formula; space group; system; method; remark; result
α-cristobalite SiO2(101) surface with 4.9 single silanol groups/nm²; -; "reaction Sn-O-H* + SiMe3(NMe2) → Sn-O-SiMe3* + HNMe2 (next cycle's ligand exchange; following O-H* + SnCl4 → O-SnCl3* + HCl and then O-SnCl3* + H2O → O-SnCl2(OH)* + HCl and then O-SnCl2(OH)* + H2O → O-SnCl(OH)2* + HCl and then O-SnCl(OH)2* + H2O → O-Sn(OH)3* + HCl; the grafted Sn is bonded to one O and one OH of the surface), lateral cell size 1.63 nm²"; r2SCAN+rVV10; "the reference surface relaxed to a lower form; the starting fragment isn't quite the equation's"; zero-point contribution to the reaction energy, with reactants and products each at infinite separation 0.02 eV
polar orthorhombic hafnium oxide; Pca21; complex formed by N replacing O and Ta replacing Hf, defect charge +1, O site with CN = 3, C1 point symmetry; HSE06 at r2SCAN's lattice; -; length of the defect's N-Ta bond 1.999 Å